Crystal & Space group & Theory & Result \\
\hline
GaYSc$_{2}$N$_{4}$ & #12 & r2SCAN & volumetric mass density 5.350 g/cm3; average nearest-neighbor distance 2.219 Å; cell parameter a 10.66 Å; length of lattice vector b 3.210 Å; unit-cell parameter c 5.590 Å; conventional unit cell angle β 98.76 deg \\
SnZr$_{2}$GeO$_{8}$ & #65 & r2SCAN & volumetric mass density 5.871 g/cm3; average nearest-neighbor distance 1.980 Å; cell parameter a 6.674 Å; length of lattice vector b 6.756 Å; unit-cell parameter c 6.295 Å; ⟨d$_{NN}$⟩ (Zr site, 6-fold coordination) 2.092 Å \\
InYBr$_{6}$ & #5 & HSE06+D3 & volumetric mass density 4.107 g/cm3; average nearest-neighbor distance 2.706 Å; cell parameter a 6.963 Å; length of lattice vector b 12.05 Å; unit-cell parameter c 6.965 Å; conventional unit cell angle β 109.1 deg \\
Ga$_{2}$AuTi & #123 & r2SCAN & volumetric mass density 10.04 g/cm3; average nearest-neighbor distance 2.797 Å; cell parameter a 4.068 Å; unit-cell parameter c 3.839 Å; ⟨d$_{NN}$⟩ (Ga site, 12-fold coordination) 2.823 Å \\
PdRuSi$_{2}$ & #225 & r2SCAN & volumetric mass density 8.293 g/cm3; average nearest-neighbor distance 2.579 Å; cell parameter a 5.955 Å; ⟨d$_{NN}$⟩ (Si site, 8-fold coordination) 2.579 Å \\
TaNb$_{2}$VC$_{4}$ & #47 & r2SCAN & volumetric mass density 9.016 g/cm3; average nearest-neighbor distance 2.183 Å; cell parameter a 3.127 Å; length of lattice vector b 4.404 Å; unit-cell parameter c 6.229 Å; ⟨d$_{NN}$⟩ (V site, 6-fold coordination) 2.190 Å \\
RuPtNiSi3 & R3m & r2SCAN & volumetric mass density 8.263 g/cm3; average nearest-neighbor distance 2.329 Å; cell parameter a 3.610 Å; unit-cell parameter c 23.45 Å; ⟨d$_{NN}$⟩ (Ru site, 8-fold coordination) 2.605 Å \\
AlGaSrTe$_{4}$ & #125 & r2SCAN & volumetric mass density 4.901 g/cm3; average nearest-neighbor distance 2.765 Å; cell parameter a 8.354 Å; unit-cell parameter c 6.746 Å; ⟨d$_{NN}$⟩ (Sr site, 8-fold coordination) 3.523 Å \\
Mo$_{3}$SnS$_{6}$Te$_{2}$ & #156 & rVV10 & volumetric mass density 5.506 g/cm3; average nearest-neighbor distance 2.548 Å; cell parameter a 3.423 Å; unit-cell parameter c 25.38 Å; ⟨d$_{NN}$⟩ (Sn site, 6-fold coordination) 2.586 Å \\
Co2Ni4In2BC & I4/mmm & r2SCAN & volumetric mass density 8.764 g/cm3; average nearest-neighbor distance 2.066 Å; cell parameter a 5.470 Å; unit-cell parameter c 7.665 Å; ⟨d$_{NN}$⟩ (Co site, 2-fold coordination) 1.916 Å \\
Na2LiTlCl6 & Fm-3m & r2SCAN & volumetric mass density 3.007 g/cm3; average nearest-neighbor distance 2.719 Å; cell parameter a 10.12 Å; ⟨d$_{NN}$⟩ (Na site, 12-fold coordination) 3.580 Å \\
AgAuMg$_{6}$ & #139 & r2SCAN & volumetric mass density 4.719 g/cm3; average nearest-neighbor distance 2.896 Å; cell parameter a 4.797 Å; unit-cell parameter c 13.78 Å; ⟨d$_{NN}$⟩ (Au site, 8-fold coordination) 2.836 Å \\